Formula; Symmetry; Theory; ΘD (elastic) [K]
Ca₈CdInZn₆; Cmmm; PET-MAD-S 1.6 (machine-learned potential); 277.5
Cd5SSe4; I-4; DFT (PBEsol); 188.7
Ra2NaAg3Si2S8; P2; PET-MAD-S 1.6 (machine-learned potential); 207.2
Br₂CdCl₂Rb₂; I4/mmm; DFT-LDA; 152.4
LaSeTeTl; R3m; DFT (PBEsol); 169.5
CGe₃Si₂; P3m1; DFT (PBEsol); 456.4
LaSn; P21/m; HSE06 hybrid DFT; 244.7
Ag₂Ga₃RhY₃; P6̄2m; DFT (PBEsol); 236.9
HgMg3Te4; Pmm2; r2SCAN meta-GGA; 174.0
CoPd7Pt; Imm2; PET-OMat-S (machine-learned potential); 286.0
Ta2S3; P21/m; DFT (PBEsol); 335.3
Al₂NiY; Cmcm; DFT (PBEsol); 449.4
Au₂Ni; I4/mmm; DFT (PBEsol); 202.6
AlAsGa₃P₃; Pm; GFN1-xTB (tight binding); 362.6
FLi₂NaTe; P4/mmm; PET-MAD-S 1.6 (machine-learned potential); 372.0
Pt₃S₄Te₂; C2/m; DFT (PBEsol); 229.2